DFT results

Crystal & Space group & Theory & Permittivity at 633 nm (ε1) & Permittivity at 633 nm (ε2) \\
\hline
CaZnGe & P63/mmc & DFT (r2SCAN) & 19 & 18 \\